First-principles data

lutetium titanium oxide Lu$_2$Ti$_2$O$_7$ (space group C2/m); HSE; calculated band-gap energy: 5.6 eV
strontium oxide SrO$_2$ (space group Immm), pressurized to 2.5 GPa; DD-r2SCANH; calculated band-gap energy: 6.0 eV